Within r²SCAN, Mn at the Σ9 (221)[1-10] symmetric tilt grain boundary in fcc Rh (one solute atom per 0.87 nm²) (remark: not checked against measurements; the host has moments that may be an artifact) is found to have a free surface segregation energy E_seg (bulk Rh substitutional reference, most stable site on either fracture surface, exothermic negative) of -0.44 eV.